## Ga4Sr3BaSi4 (#187)
WC results
remark: doubtful: it includes the strain energy of another functional's geometry
formation energy per atom: -0.5 eV per atom

## Sr4SbBiO (#107)
PBEsol results
formation energy per atom: -1.6 eV per atom

## Sn3Sb2Se6 (P-31m)
LDA results
formation energy per atom: -0.2 eV per atom

## La2CdSi2 (Immm)
r2SCAN+rVV10 results
formation energy per atom: -0.6 eV per atom

## ordered CdS0.5Se0.5 (#141)
HSE06 results
formation energy per atom: -0.6 eV per atom

## Pb2Co2ScCa (#164)
r2SCAN results
formation energy per atom: -0.2 eV per atom

## ordered CdSe0.4Te0.6 (#160)
PBEsol results
formation energy per atom: -0.4 eV per atom

## Sn2SiS2Se4 (#156)
HSE06+D3(BJ) results
formation energy per atom: -0.4 eV per atom